First-principles data

bare RuO2(110), ordered monolayer of the amine C8H19N (R-NH2 → RNH2*, R = octyl), 3.4 molecules per nm², 2 per cell by optB88-vdW on rev-vdW-DF2 geometries (remark: this kind of calculation missed its lab check; r2SCAN+rVV10's magnetism here may be an artefact; such changes were mostly too negative; noisy by about 0.05 eV; without spin, though the layer may be magnetic) → work function change upon coating -1.89 eV
clean wurtzite ZnO(10-10), ordered monolayer of the alcohol C12H26O (R-OH → RO* + H*, R = dodecyl, H* on a surface anion), 4.47 molecules per nm², 3 per cell by optB88-vdW on rev-vdW-DF2 geometries (remark: this kind of calculation missed its lab check; such changes were mostly too negative; protons moved, so the layer isn't quite the equation's product) → surface-dipole contribution to the work function change on coating (vacuum-level step, no band bending) -0.95 eV
bare hexagonal La2O3(0001), ordered monolayer of the phosphonic acid C10H6F17O3P (R-PO(OH)2 → RPO3H* + H*, R = 1H,1H,2H,2H-perfluorodecyl, H* on a surface anion), 2.99 molecules per nm², 2 per cell by rev-vdW-DF2 (remark: this kind of calculation missed its lab check; such changes were mostly too negative; protons moved, so the layer isn't quite the equation's product; includes a rearrangement of the surface) → surface-dipole contribution to the work function change on coating (vacuum-level step, no band bending) 1.19 eV
uncoated NiAl(110) substrate, ordered monolayer of the alkyne C20H38 (R-C≡CH → RCC* + ½ H2, R = octadecyl), 3.46 molecules per nm², 2 per cell by rev-vdW-DF2 (remark: this kind of calculation missed its lab check; such changes were mostly too negative) → work function change upon coating -1.51 eV
bare Ir(111), ordered monolayer of the carboxylic acid C8H8O2 (R-COOH → RCOO* + ½ H2, R = benzyl), 3.93 molecules per nm², 2 per cell by r2SCAN+rVV10 on rev-vdW-DF2 geometries (remark: this kind of calculation missed its lab check; such changes were mostly too negative) → work function change upon coating -1.81 eV
uncoated Cu2O(111) substrate, ordered monolayer of the carboxylic acid C12H25NO2 (R-COOH → RCOO* + H*, R = 11-aminoundecyl, H* on a surface anion), 3.23 molecules per nm², 1 per cell by BEEF-vdW on rev-vdW-DF2 geometries (remark: this kind of calculation missed its lab check; such changes were mostly too negative; a non-stoichiometric surface may be more stable; protons moved, so the layer isn't quite the equation's product; includes a rearrangement of the surface) → surface-dipole contribution to the work function change on coating (vacuum-level step, no band bending) -2.05 eV
(001) face of bare monoclinic ZrO2, ordered monolayer of the carboxylic acid C19H38O2 (R-COOH → RCOO* + H*, R = octadecyl, H* on a surface anion), 2.48 molecules per nm², 2 per cell by BEEF-vdW on rev-vdW-DF2 geometries (remark: this kind of calculation missed its lab check; such changes were mostly too negative; the surface may rebuild to a lower form; includes a rearrangement of the surface) → surface-dipole contribution to the work function change on coating (vacuum-level step, no band bending) -1.19 eV
uncoated TiN(100) substrate, ordered monolayer of the sulfonic acid C8H18O3S (R-SO3H → RSO3* + ½ H2, R = octyl), 3.74 molecules per nm², 1 per cell by rev-vdW-DF2 (remark: this kind of calculation missed its lab check; such changes were mostly too negative) → work function change upon coating 1.08 eV
bare Mo(110) surface, ordered monolayer of the sulfonic acid C10H5F17O3S (R-SO3H → RSO3* + ½ H2, R = 1H,1H,2H,2H-perfluorodecyl), 3.58 molecules per nm², 1 per cell by rev-vdW-DF2 (remark: this kind of calculation missed its lab check; such changes were mostly too negative) → work function change upon coating -0.08 eV
bare Co(0001), ordered monolayer of the amine C10H6F17N (R-NH2 → RNH2*, R = 1H,1H,2H,2H-perfluorodecyl), 3.81 molecules per nm², 2 per cell by optB88-vdW on rev-vdW-DF2 geometries (remark: this kind of calculation missed its lab check; such changes were mostly too negative; noisy by about 0.05 eV) → work function change upon coating -1.56 eV
unpassivated tetragonal W2N(001) slab with the β-Mo2N structure, ordered monolayer of the thiol C6H6S (R-SH → RS* + ½ H2, R = phenyl), 3.64 molecules per nm², 2 per cell by r2SCAN+rVV10 on rev-vdW-DF2 geometries (remark: this kind of calculation missed its lab check; such changes were mostly too negative; a ring has leant over, and binds through its carbons) → work function change upon coating -0.95 eV
hydroxylated rutile SnO2(110), with 4.7 terminal OH and 4.7 bridging OH per nm², ordered monolayer of the aminosilane C8H21NSi (O-H* + R-SiMe2(NMe2) → O-SiMe2R* + HNMe2, R = butyl), 3.11 molecules per nm², 2 per cell by optB88-vdW on rev-vdW-DF2 geometries (remark: this kind of calculation missed its lab check; sensitive to the slab's thickness; such changes were mostly too negative) → surface-dipole contribution to the work function change on coating (vacuum-level step, no band bending) -0.41 eV
bare Pt(111), ordered monolayer of the alcohol C12H26O (R-OH → RO* + ½ H2, R = dodecyl), 3.75 molecules per nm², 1 per cell by rev-vdW-DF2 (remark: this kind of calculation missed its lab check; such changes were mostly too negative) → work function change upon coating -1.12 eV
bare Ti(0001) surface, ordered monolayer of the carboxylic acid C7H6O2 (R-COOH → RCOO* + ½ H2, R = phenyl), 3.85 molecules per nm², 2 per cell by BEEF-vdW on rev-vdW-DF2 geometries (remark: this kind of calculation missed its lab check; r2SCAN+rVV10's magnetism here may be an artefact; such changes were mostly too negative; a carboxylate has bent over, and binds through its carbon too; without spin, though the layer may be magnetic) → work function change upon coating -1.24 eV
bare Rh(111), ordered monolayer of the phosphonic acid C11H23O3P (R-PO(OH)2 → RPO3H* + ½ H2, R = undec-10-enyl), 4.02 molecules per nm², 1 per cell by optB88-vdW on rev-vdW-DF2 geometries (remark: this kind of calculation missed its lab check; such changes were mostly too negative; noisy by about 0.05 eV) → work function change upon coating -1.43 eV
uncoated GaN(10-10) substrate, ordered monolayer of the amine C10H6F17N (R-NH2 → RNH2*, R = 1H,1H,2H,2H-perfluorodecyl), 3.04 molecules per nm², 1 per cell by rev-vdW-DF2 (remark: this kind of calculation missed its lab check; such changes were mostly too negative; protons moved, so the layer isn't quite the equation's product) → surface-dipole contribution to the work function change on coating (vacuum-level step, no band bending) 0.13 eV
4H-SiC(0001), with one OH on each top Si atom, ordered monolayer of the aminosilane C10H12F5NSi (O-H* + R-SiMe2(NMe2) → O-SiMe2R* + HNMe2, R = pentafluorophenyl), 2.04 molecules per nm², 1 per cell by BEEF-vdW on rev-vdW-DF2 geometries (remark: this kind of calculation missed its lab check; on the hexagonally stacked one of this polytype's two terraces; such changes were mostly too negative; the uncoated slab has two close forms, which differ in work function) → surface-dipole contribution to the work function change on coating (vacuum-level step, no band bending) 0.76 eV
bare tetragonal SrTiO3(001), TiO2-ended, ordered monolayer of the amine C8H19N (R-NH2 → RNH2*, R = octyl), 4.95 molecules per nm², 3 per cell by optB88-vdW on rev-vdW-DF2 geometries (remark: this kind of calculation missed its lab check; such changes were mostly too negative) → surface-dipole contribution to the work function change on coating (vacuum-level step, no band bending) -2.89 eV
clean β-Mo2N(001) slab, ordered monolayer of the carboxylic acid C9H18O2 (R-COOH → RCOO* + ½ H2, R = octyl), 3.69 molecules per nm², 2 per cell by BEEF-vdW on rev-vdW-DF2 geometries (remark: this kind of calculation missed its lab check; r2SCAN+rVV10's magnetism here may be an artefact; such changes were mostly too negative) → work function change upon coating -0.72 eV
bare Al(111) surface, ordered monolayer of C6H6O (R-OH → RO* + ½ H2, R = phenyl), 4.15 molecules per nm², 2 per cell by BEEF-vdW on rev-vdW-DF2 geometries (remark: this kind of calculation missed its lab check; such changes were mostly too negative; a thicker slab binds a little more weakly) → work function change upon coating -0.16 eV
bare α-Al2O3(1-102), ordered monolayer of the thiol C10H5F17S (R-SH → RS* + H*, R = 1H,1H,2H,2H-perfluorodecyl, H* on a surface anion), 2.05 molecules per nm², 1 per cell by rev-vdW-DF2 (remark: this kind of calculation missed its lab check; such changes were mostly too negative) → surface-dipole contribution to the work function change on coating (vacuum-level step, no band bending) 0.01 eV
bare Ag(111) surface, ordered monolayer of the alkyne C8H6 (R-C≡CH → RCC* + ½ H2, R = phenyl), 3.47 molecules per nm², 1 per cell by r2SCAN+rVV10 on rev-vdW-DF2 geometries (remark: this kind of calculation missed its lab check; such changes were mostly too negative) → work function change upon coating -1.17 eV
bare θ-TaN(0001), ending in Ta, ordered monolayer of the phosphonic acid C4H11O3P (R-PO(OH)2 → RPO3H* + ½ H2, R = butyl), 3.84 molecules per nm², 2 per cell by BEEF-vdW on rev-vdW-DF2 geometries (remark: this kind of calculation missed its lab check; such changes were mostly too negative; a head's P has sunk onto the metal, so it's no plain phosphonate; a proton has passed between the heads, so the equation gives their average form) → work function change upon coating -2.01 eV
uncoated MgO(100) substrate, ordered monolayer of the carboxylic acid C5H10O2 (R-COOH → RCOO* + H*, R = butyl, H* on a surface anion), 4.55 molecules per nm², 2 per cell by optB88-vdW on rev-vdW-DF2 geometries (remark: this kind of calculation missed its lab check; such changes were mostly too negative) → surface-dipole contribution to the work function change on coating (vacuum-level step, no band bending) 0.80 eV